Simulation summary

La2Rh3PtAs4 (P-4m2, tetragonal)
functional: r²SCAN
total magnetic moment per atom: 0.00 μB/atom

K3Mo2Br9 (P63/m)
functional: r2SCAN+U+rVV10
total magnetic moment per atom: 0.00 μB/atom

EuOs2P2 (I4/mmm, tetragonal)
functional: r²SCAN
total magnetic moment per atom: 1.37 μB/atom

Fe3Rh2 (P4/mmm, tetragonal)
functional: r²SCAN
total magnetic moment per atom: 2.29 μB/atom
measured: Fe0.6Rh0.4 (alloy): saturation moment per atom 2.26 μB (0 K)

SrAlF6 (R-3m)
functional: r²SCAN
total magnetic moment per atom: 0.12 μB/atom

KPu2Br8 (P-1, triclinic)
functional: r2SCAN+U
total magnetic moment per atom: 0.82 μB/atom

Li2UGeSe4 (P2/m)
functional: r²SCAN
total magnetic moment per atom: 0.00 μB/atom

Cs3Fe2F9 (P63/mmc, hexagonal)
functional: r2SCAN+U
total magnetic moment per atom: 0.00 μB/atom

Pb2ReO5 (P2/c, monoclinic)
functional: r²SCAN
total magnetic moment per atom: 0.00 μB/atom

Cs3CeSc2S6 (C2/m)
functional: r2SCAN+rVV10
total magnetic moment per atom: 0.08 μB/atom

Sc4Co2PdZn (R-3m, rhombohedral)
functional: r²SCAN
total magnetic moment per atom: 0.00 μB/atom

FeIr3Zn2 (Cmmm)
functional: r²SCAN
total magnetic moment per atom: 0.00 μB/atom

NaCoCl3 (C2/c, monoclinic)
functional: r2SCAN+U+rVV10
total magnetic moment per atom: 0.00 μB/atom

YbSnTeO6 (P312, trigonal)
functional: r²SCAN
total magnetic moment per atom: 0.00 μB/atom

LaCeO2S (P3m1, trigonal)
functional: r²SCAN
total magnetic moment per atom: 0.20 μB/atom

TiV12Mo6 (P-1, triclinic)
functional: r²SCAN
total magnetic moment per atom: 0.05 μB/atom

Rb2NpBr4F2 (C2/m, monoclinic)
functional: r2SCAN+rVV10
total magnetic moment per atom: 0.00 μB/atom

YTi2Nb (P4/mmm, tetragonal)
functional: r²SCAN
total magnetic moment per atom: 0.00 μB/atom

Sr2CoRh2 (Immm)
functional: r²SCAN
total magnetic moment per atom: 0.00 μB/atom

Zr2Mn (C2/m)
functional: r²SCAN
total magnetic moment per atom: 0.00 μB/atom

K2Pa2S5 (Cmce)
functional: r2SCAN+rVV10
total magnetic moment per atom: 0.22 μB/atom

Sc6Fe2Al (Immm)
functional: r²SCAN
total magnetic moment per atom: 0.24 μB/atom

Li2CrVS4 (C2/m)
functional: r²SCAN
total magnetic moment per atom: 0.00 μB/atom

FeCo2Al8 (Immm, orthorhombic)
functional: r²SCAN
total magnetic moment per atom: 0.00 μB/atom